DFT-PBEsol predicts that As<sub>3</sub>GaPSb<sub>3</sub> (Pmm2) (cell parameters taken from In<sub>3</sub>GaPAs<sub>3</sub>) has a density of electronic states g(E) within roughly 0.2 eV on either side of the Fermi level of 0.376 states/eV per atom.
DFT (r2SCAN) predicts that MgMo4Al (C2/m) (+2.4% biaxial strain in the (001) plane) has a density of electronic states g(E) within roughly 0.2 eV on either side of the Fermi level of 0.691 states/eV per atom, an energy relative to the unstrained structure of 13.07 meV per atom and an average in-plane normal stress (+ tensile, − compressive) of 5.572 GPa.